DFT results

Ba$_2$Sb$_2$Zn (Ibam); r2SCAN meta-GGA; electronic permittivity by r2SCAN 10.06
clinopyroxene GeMgO$_3$ (C2/c); r2SCAN meta-GGA; electronic permittivity by r2SCAN 3.17
In$_3$LaS$_6$ (P2$_1$/m); r2SCAN meta-GGA; electronic permittivity by r2SCAN 7.59
ZnAl2GeN4 (I-42m); r2SCAN meta-GGA; electronic permittivity by r2SCAN 4.86
pyrochlore O$_7$Sm$_2$Sn$_2$; r2SCAN meta-GGA; electronic permittivity by r2SCAN 4.11
BiClO$_2$Zn (P2$_1$/m); r2SCAN meta-GGA; electronic permittivity by r2SCAN 4.29
tetragonal Cu2MgSiTe4 (I-42m); r2SCAN meta-GGA; electronic permittivity by r2SCAN 9.26
LaOS (Cmce); r2SCAN meta-GGA; electronic permittivity by r2SCAN 5.36
Ga$_{12}$O$_{19}$Sr (P6$_3$mc); r2SCAN meta-GGA; electronic permittivity by r2SCAN 3.87
β-Ge$_3$N$_4$ (P6$_3$/m); r2SCAN meta-GGA; electronic permittivity by r2SCAN 4.80
GeIn$_2$Li$_2$S$_6$ (Cc); r2SCAN meta-GGA; electronic permittivity by r2SCAN 4.91
BO$_6$Sc$_3$ (Cmc2$_1$); r2SCAN meta-GGA; electronic permittivity by r2SCAN 4.26
Pb2IClF2 (P4mm); r2SCAN meta-GGA; electronic permittivity by r2SCAN 4.99
LiNbO3-type O$_3$SnZn; r2SCAN meta-GGA; electronic permittivity by r2SCAN 4.30
C$_{10}$F$_6$N$_2$Se (P2$_1$); r2SCAN meta-GGA; electronic permittivity by r2SCAN 3.19
O$_8$PbSi$_3$ (P3$_2$21); r2SCAN meta-GGA; electronic permittivity by r2SCAN 2.92
Li$_2$O$_{11}$Ta$_4$ (R-3c); r2SCAN meta-GGA; electronic permittivity by r2SCAN 4.68
LaNaO$_4$Ti (P4/nmm); r2SCAN meta-GGA; electronic permittivity by r2SCAN 4.22
Cd(H2PO2)2 (C2/c); r2SCAN meta-GGA; electronic permittivity by r2SCAN 2.73
Br$_4$CuGa (P-42c); r2SCAN meta-GGA; electronic permittivity by r2SCAN 3.89
K2MgGeTe4 (I-42m); r2SCAN meta-GGA; electronic permittivity by r2SCAN 6.30
MgO$_6$Sr$_2$W (I4/m); r2SCAN meta-GGA; electronic permittivity by r2SCAN 4.05
As$_4$Ba$_4$Hf (P4$_2$/nmc); r2SCAN meta-GGA; electronic permittivity by r2SCAN 7.65
CaSi2O5 (P-1); r2SCAN meta-GGA; electronic permittivity by r2SCAN 3.05
As$_3$Be$_2$PSn$_2$ (C2); r2SCAN meta-GGA; electronic permittivity by r2SCAN 11.05
O$_{17}$Pb$_{15}$Ti (Pmm2); r2SCAN meta-GGA; electronic permittivity by r2SCAN 5.71
MgS$_2$Zn (P-4m2); r2SCAN meta-GGA; electronic permittivity by r2SCAN 4.53
CdMg$_2$Te$_5$Zn$_2$ (C2); r2SCAN meta-GGA; electronic permittivity by r2SCAN 6.44
irarsite (IrAsS) (P213); r2SCAN meta-GGA; electronic permittivity by r2SCAN 13.84
CuAlTe2 (I-42d); r2SCAN meta-GGA; electronic permittivity by r2SCAN 8.58
La$_2$N$_3$Si (C2/m); r2SCAN meta-GGA; electronic permittivity by r2SCAN 7.94
CaCuFSe (P4/nmm); r2SCAN meta-GGA; electronic permittivity by r2SCAN 5.61